Calculated properties

When P diffusion along the Σ7 (321)[-111] symmetric tilt grain boundary in fcc Rh is calculated with PBEsol (remark: the same calculation in r2SCAN missed its lab check), the migration barrier of the pair of substitutional P and a vacancy on Rh sites (along [-111]) is 1.14 eV, the migration barrier of the pair of substitutional P and a vacancy on Rh sites (along [1-45]) is 1.69 eV, the migration barrier of the P interstitial or interstitialcy (along [-111]) is 1.98 eV and the migration barrier of the P interstitial or interstitialcy (along [1-45]) is 2.13 eV.